Calculated properties

cubic MgTiPd₂ in #225 by hybrid DFT (HSE06) => calculated band gap Eg 0.0 eV
Sn4PbTe5 in I4 by DFT-PBEsol => cell volume per atom 32 Å³ per atom
tetragonal NdCoSi₃ in #107 by DFT (r2SCAN) => calculated band gap Eg 0.0 eV
cubic IrPt₇ in #225 by DFT-PBEsol => E_f 0.0 eV atom⁻¹